Simulation summary

[GGA-PBEsol] Al2Te3 (space group Cc), under an applied pressure of 0.5 GPa: computed direct band gap = 1.408 eV; vs observed: Al2Te3 (wurtzite, P63mc) at ambient pressure: optical gap 2.2 eV (300 K)
[DFT-LDA] Y3Zn2 (space group Cmmm): electronic density of states near the Fermi level (within about 0.2 eV) = 1.455 states/eV per atom
[HSE] Ga2InAsSb2 (space group P3m1), -3.6% biaxial strain in (0001), no Poisson relaxation: computed electronic band gap = 0.00 eV
[GFN1-xTB (tight binding)] InAl3P3Bi (space group P3m1), under an applied pressure of 1.5 GPa: volume = 25.3 Å³ per atom
[DFT-LDA] InGaSe2I2 (space group Cm) (remark: doubtful: it includes the strain energy of another functional's geometry): formation energy = -0.63 eV per atom
[vdW-DF-cx] Sn2ZrY (space group Pm): computed electronic band gap = 0.00 eV
[r²SCAN] GeGa2O4 (space group Ama2), +2% biaxial strain in (010), no Poisson relaxation: lowest Γ-point phonon frequency excluding acoustic modes (imaginary reported as negative) = 43.43 cm^-1, mean clamped-ion dielectric constant = 3.499, mean long-wavelength refractive index = 1.871
[r²SCAN] ordered BaS0.25Se0.75 (space group Cmmm), (100)-plane biaxial strain: +1.2% (remark: without LO-TO splitting): highest Γ-point phonon frequency = 175 cm^-1